PbCd3Se4 (Cm) by LDA -> shortest Cd–X distance (X in the first shell) 2.565 Å, longest Cd bond length in the first coordination shell 2.793 Å
MgCdZn6O8 (Cm) by PBEsol -> shortest Cd–X distance (X in the first shell) 2.142 Å, longest Cd bond length in the first coordination shell 2.169 Å
Cd4SSeTe2 (Pm, no. 6) by PBE -> shortest Cd–X distance (X in the first shell) 2.577 Å, longest Cd bond length in the first coordination shell 2.865 Å
Pb8Cd2S5Te5 (Cm) by PBE -> shortest Cd–X distance (X in the first shell) 2.616 Å, longest Cd bond length in the first coordination shell 2.929 Å